Calculated properties

Calculations on the Pt6Y2P (0001) surface in R-3m, no. 166 (17.0 Å film) with HSE03 (remark: doubtful: it includes the strain energy of another functional's geometry) yield a surface energy per unit area of 0.98 J/m2.
Calculations on the CoIr2Sc3 (010) surface in Cmmm, no. 65 (13.4 Å film) with r2SCAN yield a work function of 4.16 eV.
With r2SCAN, we obtain for La2Pd2Al3GaGe2 in C2 a formation energy per atom of -0.78 eV atom⁻¹.
Calculations on Ag(Rh) in RhMoZrHf in P4mm, no. 99 (1 in 8) with HSE06 yield a near-Fermi-level density of states (DOS, window half-width ≈ 0.4 eV) of 0.600 states/eV per atom.
With HSE06, we obtain for the (010) surface of InGa2As2Sb in Cm (10.5 Å film) a mean nearest-neighbour distance of 2.514 Å, a z_max − z_min of the slab's atomic positions of 9.119 Å and a minimum interatomic distance of 2.425 Å.
With HSE06, we obtain for Zr substituting for Sc in ScNi2P2 in P-3m1 (1 in 6) a near-Fermi-level density of states (DOS, window half-width ≈ 0.4 eV) of 0.512 states/eV per atom.
Calculations on the (11-20) surface of BaCuBi in P-6m2 (11.6 Å film) with r2SCAN yield a surface energy per unit area of 0.65 J/m2.
Calculations on a (101)-cut slab of AlFe3V2 (about 11 Å thick ({310} on the underlying cubic axes), with Cu for the outermost Fe) with PBEsol yield a calculated E_gap of 0.00 eV.